| Formula | Space group | Method | Cell length a [Å] | Cell length b [Å] | c [Å] |
|---|---|---|---|---|---|
| orthorhombic TlRhEu | Pnma, no. 62 | PBE+U | 7.633 | 4.417 | 8.697 |